compound & space group & system & functional & remark & result \\
\hline
3C-carborundum & F-43m & tellurium atom occupying a carbon lattice site (TeC), q = +2, defect density 1×10²⁰ cm⁻³, without phonon-carrier scattering & r2SCAN + T-matrix and Boltzmann transport & this method missed its lab check on dopants that give free carriers; the defect's scattering is probably a little low; may not be converged in the phonon mesh & lattice thermal conductivity at 300 K (with only the defect's force-constant change) 319 W/(m K) \\
rutile tin(IV) oxide & P42/mnm & zinc atom occupying a tin lattice site (ZnSn), -2 charge state, 1 × 10²⁰ defects per cm³, excluding scattering by free carriers, isotropic average & PBEsol (partly with r2SCAN force constants) + T-matrix and Boltzmann transport & the same calculation in r2SCAN missed its lab check on dopants that give free carriers; the defect's scattering is probably a little low; the change in the bonds probably reaches beyond the atoms calculated & lattice thermal conductivity at 300 K (free paths limited by boundaries to 20 nm) 9.65 W/(m K); lattice thermal conductivity at 300 K (free paths limited by boundaries to 100 nm) 17.3 W/(m K); lattice thermal conductivity at 300 K (free paths limited by boundaries to 1000 nm) 26.2 W/(m K) \\
c-elemental silicon & - & substitutional yttrium dopant (YSi), -1 charge state, Y displaced from the lattice site on relaxation, without phonon–carrier scattering & r2SCAN + T-matrix and Boltzmann transport & this method missed its lab check on dopants that give free carriers; rough, as it's largely extrapolated to long waves; rough, as an atom is too loosely held to be harmonic & lattice thermal conductivity at 300 K (1e21 defects/cm³) 9.52 W/(m K) \\
zinc-blende aluminium arsenide & - & cobalt atom occupying an aluminum lattice site (CoAl), q = -1, S = 3/2, without phonon–carrier scattering, n_def = 1×10²⁰ cm⁻³ & r2SCAN + T-matrix and Boltzmann transport & this method missed its lab check on dopants that give free carriers; leaves out scattering by the defect's spin or reorientation & lattice thermal conductivity at 300 K (with only the defect's mass change) 72.4 W/(m K) \\
corundum-type gallium sesquioxide & - & magnesium atom occupying a gallium lattice site (MgGa), q = -1, without phonon-carrier scattering, orientational average & HSE06 (partly with r2SCAN force constants) + T-matrix and Boltzmann transport & the same calculation in r2SCAN missed its lab check on dopants that give free carriers; the defect's scattering is probably a little low & lattice thermal conductivity at 300 K (1e17 defects/cm³) 14.7 W/(m K); lattice thermal conductivity at 300 K (1e18 defects/cm³) 14.7 W/(m K); lattice thermal conductivity at 300 K (1e19 defects/cm³) 14.6 W/(m K); lattice thermal conductivity at 300 K (1e20 defects/cm³) 14.3 W/(m K); lattice thermal conductivity at 300 K (1e21 defects/cm³) 12.0 W/(m K) \\
c-boron monophosphide & - & magnesium at an interstitial site (Mg_i), q = +2, defect density 1×10²⁰ cm⁻³, without phonon-carrier scattering & PBEsol (partly with r2SCAN force constants) + T-matrix and Boltzmann transport & the same calculation in r2SCAN missed its lab check on dopants that give free carriers; from a small supercell, whose images affect the defect strongly & lattice thermal conductivity at 300 K (free paths limited by boundaries to 20 nm) 24.6 W/(m K); lattice thermal conductivity at 300 K (free paths limited by boundaries to 100 nm) 56.2 W/(m K); lattice thermal conductivity at 300 K (free paths limited by boundaries to 1000 nm) 123 W/(m K) \\
zinc-blende aluminum monophosphide & F-43m & tungsten atom occupying an aluminum lattice site (WAl), q = +1, S = 2/2, without phonon–carrier scattering, n_def = 1×10²⁰ cm⁻³ & r2SCAN + T-matrix and Boltzmann transport & this method missed its lab check on dopants that give free carriers; the defect's scattering is probably a little low; leaves out scattering by the defect's spin or reorientation & lattice thermal conductivity at 300 K (with only the defect's force-constant change) 85.5 W/(m K) \\
cubic BAs & F-43m & Al on B's site, neutral, 1e20 defects/cm³ & HSE06 (partly with r2SCAN force constants) + T-matrix and Boltzmann transport & the same calculation in r2SCAN missed its lab check & lattice thermal conductivity at 300 K (free paths limited by boundaries to 20 nm) 19.4 W/(m K); lattice thermal conductivity at 300 K (free paths limited by boundaries to 100 nm) 54.3 W/(m K); lattice thermal conductivity at 300 K (free paths limited by boundaries to 1000 nm) 118 W/(m K) \\
α-aluminum(III) oxide & - & carbon atom occupying an oxygen lattice site (CO), -2 charge state, 1 × 10²⁰ defects per cm³, excluding scattering by free carriers, isotropic average & PBEsol (partly with r2SCAN force constants) + T-matrix and Boltzmann transport & the same calculation in r2SCAN missed its lab check on dopants that give free carriers; the defect's scattering is probably a little low; the change in the bonds probably reaches beyond the atoms calculated & lattice thermal conductivity at 300 K (free paths limited by boundaries to 20 nm) 10.9 W/(m K); lattice thermal conductivity at 300 K (free paths limited by boundaries to 100 nm) 17.9 W/(m K); lattice thermal conductivity at 300 K (free paths limited by boundaries to 1000 nm) 26.5 W/(m K) \\
bixbyite In2O3 & Ia-3 & vacancy on O's site, charge +2, no free-carrier scattering & PBEsol (partly with r2SCAN force constants) + T-matrix and Boltzmann transport & the same calculation in r2SCAN missed its lab check on dopants that give free carriers; the defect's scattering is probably a little low; the change in the bonds probably reaches beyond the atoms calculated; a lower structure may have been missed; this charge state may not be the stable one & lattice thermal conductivity at 300 K (1e17 defects/cm³) 12.8 W/(m K); lattice thermal conductivity at 300 K (1e18 defects/cm³) 12.8 W/(m K); lattice thermal conductivity at 300 K (1e19 defects/cm³) 12.6 W/(m K); lattice thermal conductivity at 300 K (1e20 defects/cm³) 11.1 W/(m K); lattice thermal conductivity at 300 K (1e21 defects/cm³) 7.00 W/(m K) \\
wurtzite AlN & P63mc & Sb on Al's site, neutral, 1e20 defects/cm³ & HSE06 (partly with r2SCAN force constants) + T-matrix and Boltzmann transport & the same calculation in r2SCAN missed its lab check & lattice thermal conductivity at 300 K (perpendicular to c) 101 W/(m K); lattice thermal conductivity at 300 K (along c) 104 W/(m K) \\
wurtzite GaN & P63mc & Nb on Ga's site, charge +2, no free-carrier scattering, averaged over directions & HSE06 (partly with r2SCAN force constants) + T-matrix and Boltzmann transport & the same calculation in r2SCAN missed its lab check on dopants that give free carriers; the defect's scattering is probably a little low; from a small supercell, whose images affect the defect strongly & lattice thermal conductivity at 300 K (1e17 defects/cm³) 238 W/(m K); lattice thermal conductivity at 300 K (1e18 defects/cm³) 237 W/(m K); lattice thermal conductivity at 300 K (1e19 defects/cm³) 222 W/(m K); lattice thermal conductivity at 300 K (1e20 defects/cm³) 155 W/(m K); lattice thermal conductivity at 300 K (1e21 defects/cm³) 67.2 W/(m K) \\